Computed values

TiFePdGa (F-43m) by r²SCAN => interband ε2 (3 eV) 16, interband ε2 (5 eV) 8.4